{"formula": "trigonal AcLi2NaP2", "sg": "P-3m1", "xc": "GGA-PBEsol", "bulk modulus K [GPa]": 53}
{"formula": "LaCuIn", "sg": "P31m", "case": "Sn substituting for In, 1 in 9", "xc": "r2SCAN+SOC", "electronic density of states near the Fermi level (within about 0.4 eV) [states/eV per atom]": 0.592}
{"formula": "RhWTi2", "case": "(110) slab, thickness ~9 Å, Hf replacing the outermost Ti atoms", "xc": "GGA-PBEsol", "mean nearest-neighbor separation [angstrom]": 2.638, "height difference Δz between the highest and lowest atoms [angstrom]": 6.939, "d_NN between a substituted site and the rest of the film [angstrom]": 2.688}
{"formula": "tetragonal SnCu2Au2Sb", "sg": "I4mm", "case": "Sn_{Sb}^0, 30-site supercell", "xc": "LDA", "electronic density of states near the Fermi level (within about 0.4 eV) [states/eV per atom]": 0.329}
{"formula": "monoclinic Al2InN3", "sg": "Cc", "case": "V_{N}^0 (site 2 of 3), 36-site supercell", "xc": "r²SCAN", "total spin moment m_s of the cell [μB]": 1, "maximum site-projected spin moment [μB]": 0.049}
{"formula": "orthorhombic PtFeRuNb", "sg": "Pmmm", "case": "Ru_{Nb}^0, 32-site supercell", "xc": "r²SCAN", "electronic density of states near the Fermi level (within about 0.4 eV) [states/eV per atom]": 0.663, "spin polarization around the Fermi energy [%]": -24.58, "total spin moment m_s of the cell [μB]": 22.98, "maximum site-projected spin moment [μB]": 3.018}
{"formula": "SrHf2N3", "sg": "Immm", "case": "neutral N vacancy (4-fold site), 30-atom cell, from the pure elements", "xc": "GGA-PBEsol", "E_form [eV]": 4.0}
{"formula": "Ca2LaZn3", "sg": "P4/mmm", "case": "(101) surface, 10.3 Å film", "xc": "HSE", "calculated E_gap [eV]": 0.0}
{"formula": "cubic Al16Ni7Ti6", "sg": "Fm-3m", "xc": "v2-sregTM", "electronic density of states near the Fermi level (within about 0.4 eV) [states/eV per atom]": 0.416}
{"formula": "tetragonal MnCu2SiS4", "sg": "I-42m", "xc": "r²SCAN", "electron effective mass m* [m_0]": 1.94}
{"formula": "hexagonal SnPt", "case": "Ti_{Pt}, 1 out of 16", "xc": "GGA-PBEsol", "electronic density of states near the Fermi level (within about 0.4 eV) [states/eV per atom]": 0.426}
{"formula": "tetragonal GaNbZr", "sg": "I4/mmm", "case": "Zn_{Ga}, 1 out of 10", "xc": "r²SCAN", "cell parameter a [angstrom]": 3.853, "c-axis length [angstrom]": 15.25, "mean dopant–neighbour distance over the 9 closest atoms [angstrom]": 2.817, "per-atom volume change ΔV/V_0 [%]": -0.033}